* the second transition state in the aqueous cleavage of the Si-As bond of SiF3-AsH2 (a cluster model of arsenic-doped silicon) by OH⁻, 3 further explicit waters, etchant at 1 mol/L, associative path; at this point: Si-As breaks: B3LYP-D4/C-PCM Si–As_LG distance (LG: leaving group) 3.451 Å, imaginary frequency magnitude 69 cm^-1